crystal, space group, case, experimental value, method, remark, result
YScN2, "R-3m, No. 166", -, -, LDA, -, volume 12.5 Å³ per atom
NiAgAu2In2, "P3m1, No. 156", -, -, rMS-RPBEl, -, calculated bandgap 0.00 eV
BaPbAl4Se4Te4, C222, -, -, evGW0@r2SCAN, -, calculated bandgap 2.56 eV
TiNi4Ga3, "I4/mmm, No. 139", -, -, PBEsol, -, heat of formation -0.50 eV/atom
rock-salt InP, Fm-3m, -1.5% biaxial strain in the (001) plane, -, PET-MAD-S 1.6 (machine-learned potential), -, E_strain 5.488 meV per atom; average in-plane stress (σxx + σyy)/2 (tensile > 0) -2.925 GPa
GeBi2S2Te2, Pmm2, at 2 GPa, -, r2SCAN, -, maximum first-shell S–neighbour separation r_max 3.031 angstrom; relative volume variation -6.563 %
PtZn7Cd, "Fmm2, No. 42", -, -, HSE06, -, volume 15.3 Å³ per atom
WFeNi6, P4/mmm, at 10 GPa, -, LDA, -, density of states within about 0.2 eV of the Fermi energy 1.219 states/eV per atom; DOS spin polarization near EF -46.22 %; max. atomic spin moment ms 2.748 μB
Na3PO4, "Pnma, No. 62", -, -, PBEsol, -, CBM effective mass 0.51 m₀
NaGeP, "R3m, No. 160", -, -, PBEsol, -, heat of formation -0.30 eV/atom
PbVNO2, P4/mmm, on the lattice of PbTaNO2, -, r2SCAN, -, mean nearest-neighbor separation 2.188 angstrom; average of the 6 shortest interatomic distances from the V site 2.029 angstrom
Ti2Fe, I4/mmm, +0.5% biaxial strain in the (110) plane, -, PBEsol+DMFT, -, calculated bandgap 0.00 eV
Kr, "P6_3/mmc, No. 194", -, "Kr (solid, Fm-3m): band gap 11.7 eV", r2SCANh, -, "calculated direct gap Eg,dir 8.768 eV"
Ge3Si5C8, P3m1, -, -, HSE06, -, calculated bandgap 0.00 eV
Ti2S3Te, P3m1, at 6 GPa, -, HSE12s, -, density of states within about 0.2 eV of the Fermi energy 0.244 states/eV per atom
SbGa3Se4Te2, "Cm, No. 8", "ε = +1.6% along [100], all other strain components zero", -, HSE06, -, "calculated direct gap Eg,dir 1.830 eV"
VMn3Se6, "R-3, No. 148", under biaxial strain of -1.6% in the (0001) plane, -, r2SCAN, -, density of states within about 0.2 eV of the Fermi energy 0.496 states/eV per atom; DOS spin polarization near EF 100 %; max. atomic spin moment ms 4.072 μB; E_strain 3.297 meV per atom; average in-plane stress (σxx + σyy)/2 (tensile > 0) -1.591 GPa
SiS, Cmc21, +0.75% uniaxial strain along [100], -, rVV10, -, volume 22.4 Å³ per atom
Ce2MnCuSi4, "Amm2, No. 38", -, -, PBEsol, -, volume 16.9 Å³ per atom
Pd4Cu3Ag2, Immm, -, -, PET-MAD-S 1.6 (machine-learned potential), -, heat of formation -0.04 eV/atom
GaAlB2As4, Ima2, -, -, PBEsol, -, heat of formation 0.02 eV/atom
ordered Zr0.5Ti0.5S1.5Se0.5, "Cm, No. 8", -, -, HSE06+D3(BJ), -, "calculated direct gap Eg,dir 0.712 eV"
HfMn3Ga8, P3m1, -, -, SevenNet-l3i5 (machine-learned potential), -, volume 16.4 Å³ per atom
Bi2SbTe3, "P-3m1, No. 164", -4.5% uniaxial strain parallel to [0001], -, PET-OMat-S+D3(BJ) (machine-learned potential), -, E_strain 4.825 meV per atom; axial stress under uniaxial loading (tensile positive) -1.083 GPa
YFeIrSi2, "I-4m2, No. 119", -, -, r2SCAN, -, heat of formation -0.87 eV/atom
ordered AlP0.5As0.5, "R3m, No. 160", under biaxial strain of -2.4% in the (10-10) plane, -, PBEsol, -, volume 21.0 Å³ per atom
Ti2FeIr2CuGa2, "P-4m2, No. 115", under biaxial strain of -1.5% in the (001) plane, -, BEEF-vdW, doubtful, volume 14.0 Å³ per atom
La2Fe2O3S2, "I4/mmm, No. 139", spin-paired calculation, -, AM05, -, calculated bandgap 0.00 eV
MgSn2As2, "R-3m, No. 166", -, -, AM05, -, density of states within about 0.2 eV of the Fermi energy 0.255 states/eV per atom; shear modulus (VRH average) 29.83 GPa; isotropic Young's modulus in the Voigt–Reuss–Hill (VRH) scheme 75.18 GPa; single-crystal elastic constant C11 100.2 GPa; single-crystal elastic constant C12 35.24 GPa; single-crystal elastic constant C13 33.63 GPa
AuAlS2, "I-42d, No. 122", -, -, MS0, -, heat of formation -0.64 eV/atom
HfNi2Sb, "Fm-3m, No. 225", -, -, LDA, -, calculated bandgap 0.00 eV
Na2Hg2CaBi2, "R-3m, No. 166", under biaxial strain of -2% in the (0001) plane, -, MACE-MPA-0 (machine-learned potential), -, E_strain 2.415 meV per atom; average in-plane stress (σxx + σyy)/2 (tensile > 0) -0.605 GPa